{"formula": "clean NiAl(110)", "case": "surface Ni atom (bonded to 6 Al and 4 Ni, and to Cl and Ga of the adsorbate; 0.1 Å below the adsorbate-free surface's top heavy atom) beside reacted GaCl3 (split into Cl2Ga (on Al and Ni) and Cl (on Al and Ni)), areal coverage of 1.08 per square nanometer", "xc": "r²SCAN on r²SCAN+rVV10 geometries", "remark": "other products may be lower", "Bader effective charge of nickel in the ground state [e]": -1.26, "final-state partial charge on Ni from Bader analysis, including the charge of the core hole [e]": -0.51}
{"formula": "clean NiSi(010) (Pnma setting, b the shortest axis)", "case": "surface Ni atom (bonded to 4 Si, and to C and Ga of the adsorbate; 0.4 Å above the adsorbate-free surface's top heavy atom) beside intact adsorbed GaEt3, areal coverage of 0.89 per square nanometer", "xc": "r²SCAN on r²SCAN+rVV10 geometries", "remark": "the thin slab distorts; the surface is metastable, as it has a lower form; partly dissociated, with a bond stretched by over 18%; at best metastable, as a reacted form is lower", "Bader effective charge of nickel in the ground state [e]": -0.31, "final-state partial charge on Ni from Bader analysis, including the charge of the core hole [e]": 0.01}
{"formula": "one Ni atom on free-standing monolayer 1H-MoS2 with one S vacancy in the upper face, at 4% biaxial tension", "case": "where it lands from above", "xc": "r²SCAN+rVV10", "Ni Bader charge [e]": -0.02, "Hirshfeld spin population of Ni, N↑ − N↓ [μB]": 0.00, "N↑ − N↓ [μB]": 0, "nearest-neighbor Ni–Mo distance [angstrom]": 2.50}
{"formula": "Ta2N", "sg": "#162", "case": "Ni substituting for Ta (Ni_Ta)", "xc": "r2SCAN", "net Bader charge of nickel [e]": -0.24, "Ni site moment, m(Ni) [μB]": 0.0, "defect relaxation volume [Å3]": -2.4, "shortest Ni-N interatomic distance [angstrom]": 2.07, "shortest Ni-Ta interatomic distance [angstrom]": 2.61}
{"formula": "one Ni atom on free-standing monolayer 1T-TiS2 with two S vacancies, one in each face and as close as they can be", "case": "where it lands", "xc": "r²SCAN+rVV10", "Ni Bader charge [e]": 0.31, "Hirshfeld spin population of Ni, N↑ − N↓ [μB]": 0.03, "N↑ − N↓ [μB]": 4, "nearest-neighbor Ni–S distance [angstrom]": 2.07, "nearest-neighbor Ni–Ti distance [angstrom]": 2.56}
{"formula": "Mo", "sg": "#229", "case": "Ni on Mo's site at the top of the slip by 1/2[1-11] on (110)", "xc": "r2SCAN", "QTAIM charge of Ni in the site adjacent to the fault plane [e]": -0.53, "shortest interatomic distance from Ni at the site adjacent to the fault plane (closest site) [angstrom]": 2.604, "net atomic charge of Ni from Bader analysis, far from the fault [e]": -0.45, "distance between Ni and its closest neighboring atom, far from the fault [angstrom]": 2.734, "relaxation volume far from the fault [Å3]": -4.1}
{"formula": "TiSi2", "sg": "#70", "case": "Ni on Ti's site at the stacking fault on (001), 1/4[110] shift, indexed in the cell with c > a > b", "xc": "r2SCAN", "QTAIM charge of Ni in the site adjacent to the fault plane [e]": -0.14, "shortest interatomic distance from Ni at the site adjacent to the fault plane (closest site) [angstrom]": 2.502, "net atomic charge of Ni from Bader analysis, far from the fault [e]": -0.14, "distance between Ni and its closest neighboring atom, far from the fault [angstrom]": 2.486, "relaxation volume far from the fault [Å3]": -5.2}
{"formula": "interstitial Ni in amorphous Al2O3", "case": "total charge 0, sample mean over the set of cells", "xc": "r2SCAN", "remark": "a learned potential made the glass", "atoms-in-molecules charge of Ni at the migration TS [e]": -0.04, "transition-state total magnetic moment for migration [μB]": 0, "nearest-neighbour distance of Ni at the migration saddle point [angstrom]": 1.92, "transition-state strain energy of the glass matrix for migration [eV]": 1.47}
{"formula": "isolated Ni atom on defective free-standing ML InSe (one V_Se, upper face)", "case": "relaxed adsorption geometry, approach from above", "xc": "r²SCAN+rVV10", "Ni Bader charge [e]": -0.02, "Hirshfeld spin population of Ni, N↑ − N↓ [μB]": 0.00, "N↑ − N↓ [μB]": 0, "nearest-neighbor Ni–Se distance [angstrom]": 2.25, "nearest-neighbor Ni–In distance [angstrom]": 2.50}
{"formula": "Nb2N", "sg": "#162", "case": "interstitial Ni diffusion", "xc": "r2SCAN", "nickel Bader net charge in the minimum-energy state [e]": -1.00, "magnetic moment of Ni in the lowest-energy state [μB]": 0.0, "defect relaxation volume in the ground state [Å3]": 10.1, "shortest Ni–Nb interatomic distance in the most stable configuration [angstrom]": 2.33, "shortest Ni–N interatomic distance in the most stable configuration [angstrom]": 2.58}
{"formula": "interstitial Ni in amorphous SiO2", "case": "charge state q = +2, lowest-energy site per supercell, averaged over supercells", "xc": "r2SCAN", "remark": "a learned potential made the glass", "Ni Bader charge [e]": 1.36, "N↑ − N↓ [μB]": 2}
{"formula": "MoN", "sg": "#62", "case": "interstitial Ni diffusion, a > c > b", "xc": "r2SCAN", "nickel Bader net charge in the minimum-energy state [e]": 0.24, "magnetic moment of Ni in the lowest-energy state [μB]": 0.0, "defect relaxation volume in the ground state [Å3]": 12.2, "shortest Ni–N interatomic distance in the most stable configuration [angstrom]": 1.81}